Computed values

[GGA-PBEsol] Sr3NTe in Pm-3m, cubic, (110)-oriented surface: vacuum work function = 2.70 eV
[r²SCAN] Zr16PbC8BiTe6 in Amm2, orthorhombic: net spin moment = 0.00 μB/atom
[DD-r2SCANH] BeAl2SiP4 in I-42m, tetragonal: bandgap difference (lowest direct − fundamental, DD-r2SCANH) = 0.00 eV
[r²SCAN] Pd3AlH in P4/mbm: net spin moment = 0.00 μB/atom
[r²SCAN] Bi2Cd3O6 in P-1, triclinic: calculated electronic band gap = 1.76 eV
[r²SCAN] Ca2MnN2 in C2/m, monoclinic: maximum on-site magnetic moment = 2.07 μB, magnetic polarization J = 0.00 T, magnetic energy difference ΔE = E_other − E_FM (lowest-energy other order) = -203 meV per magnetic atom
[r²SCAN] gadolinium pyrosilicate (Gd2Si2O7) in P41212, tetragonal: bulk modulus = 151 GPa
[r²SCAN] WNiPd in Pmmn, (013) surface, no spin: surface energy per unit area = 2.69 J/m²
[HSE] SrLaGaTiO6 in R3, rhombohedral: calculated electronic band gap = 4.96 eV
[r²SCAN] RhPd3ZnIn3 in R-3m: ρ_calc = 10.53 g/cm³, decomposition energy (negative if stable) = 42 meV atom⁻¹, atomisation energy per atom = 3.82 eV/atom, D(E_F) = 0.42 per eV per atom
[r2SCAN+rVV10] Ag6Be3SnMoSiTe12 in Cm, monoclinic: cell volume per atom = 28.8 Å^3/atom
[derived from HSE06, and from the study of self-trapping (r2SCAN, with the carrier's self-interaction removed), with any spin-orbit correction] K15Ga7Al8O28(NH2)F3 in P1, triclinic: calculated E_g (incl. any SOC shift) − STH level depth = 2.19 eV
[HSE] nickel stannate (NiSnO3) in Ibca, orthorhombic: maximum on-site magnetic moment = 1.72 μB, magnetic polarization J = 0.00 T, magnetic energy difference ΔE = E_other − E_FM (lowest-energy other order) = -8 meV per magnetic atom
[r²SCAN] PdInSn in P42/mmc, tetragonal: cell volume per atom = 22.2 Å^3/atom
[r2SCAN+rVV10] LiBe2InTe4 in I-4: bulk modulus = 45 GPa
[r²SCAN] Ta6Os in I4/mmm, tetragonal: cell volume per atom = 17.4 Å^3/atom
[r²SCAN] Lu5Sc5Ir8Si20 in Amm2, (010) surface: r²SCAN adsorption energy of H = -0.70 eV, adsorption energy of CO calculated with the r²SCAN functional = -1.90 eV, r²SCAN adsorption energy difference ΔE_H − ΔE_CO = 1.20 eV
[r2SCAN+rVV10] Na5In4I9 in I4/mmm, tetragonal: formation energy from the elements = -1.01 eV/atom
[GGA-PBEsol] TcPd6Au in C2/m, monoclinic: bulk modulus = 218 GPa
[r²SCAN] VB2 in C2/m: net spin moment = 0.00 μB/atom
[r²SCAN] Zn2AuAlS4 in R-3m, rhombohedral: formation energy from the elements = -0.89 eV/atom
[r²SCAN] magnesium sulphide (MgS) in P4/m, tetragonal, (100)-oriented surface: surface energy per unit area = 0.67 J/m²
[r²SCAN] NdTa3O9 in P21/m, monoclinic: ρ_calc = 8.24 g/cm³, decomposition energy (negative if stable) = -5 meV atom⁻¹
[r²SCAN] Mg2ThS4 in Pnma, orthorhombic: calculated electronic band gap = 1.45 eV
[r²SCAN] KPb12MoS14 in R-3, rhombohedral, (2-1-13)-oriented surface: surface energy per unit area = 0.30 J/m²
[r²SCAN] Hf2Nb3AlSi2As in Pnma, (011) surface: r²SCAN adsorption energy E_ads of molecularly adsorbed CH4 = -0.37 eV
[r²SCAN] W28Mo3N48 in P31m, trigonal: ρ_calc = 11.70 g/cm³, decomposition energy (negative if stable) = 82 meV atom⁻¹, atomisation energy per atom = 6.42 eV/atom, D(E_F) = 0.21 per eV per atom
[r2SCAN+rVV10] CaCu2SiS4 in I-42m, face: (0 0 1): surface energy weighted by Wulff facet area fractions = 0.60 J/m², dominant facet family's share of the equilibrium crystal shape (ECS) area = 56 %, flatness of the equilibrium crystal shape = 1.35, elongation of the equilibrium crystal shape = 1, sphericity (Wulff construction) = 0.91, energy of formation for a particle 5 nanometres in size = -0.909 eV/atom
[r²SCAN] LiIr2Sn2Ge2 in Cmce, orthorhombic: net spin moment = 0.00 μB/atom
[HSE] NaBa3CaSiS4 in I-4, tetragonal: calculated direct gap E_g^dir = 2.23 eV, calculated band gap in the presence of spin-orbit coupling = 2.13 eV
[r²SCAN] MnP-type zirconium monotelluride, (011)-oriented surface: surface energy per unit area = 0.86 J/m²
[r²SCAN] Ta2Ag2Al2C in P-3m1, trigonal: formation energy from the elements = -0.34 eV/atom